Calculated properties

r2SCAN+rVV10 with HSE06 band edges gives monolayer SnS2 on Al(111) (remark: the sheet didn't stay whole; this method failed a lab check: a barrier's change between two contacts, against spectra) an n-type SBH of 0.962 eV and a p-type SBH of 1.50 eV.
r2SCAN+rVV10 with HSE06 band edges gives Fm-3m HfN(100) on Fm-3m HfO2(111) (remark: this method failed a lab check: a barrier's change between two metals on one substrate) an n-type SBH of 0.332 eV and a p-type SBH of 5.10 eV.
r2SCAN+rVV10 with HSE06 band edges gives a Re (0001) contact to 1L-MoTe2 (remark: this method failed a lab check: a barrier's change between two contacts, against spectra) an n-type SBH of 0.590 eV and a p-type SBH of 0.786 eV.
r2SCAN+rVV10 with HSE06 band edges gives a Nb2CS2 contact to 1L-antimonene (remark: this method failed a lab check: a barrier's change between two contacts, against spectra) an n-type SBH of 1.60 eV and a p-type SBH of -0.128 eV.